Calculated properties

| compound | functional | remark | electron barrier [eV] | hole barrier [eV] |
|---|---|---|---|---|
| YAg on Ge(001) | r2SCAN with HSE06 band edges | this method failed its lab check | 0.40 | 0.25 |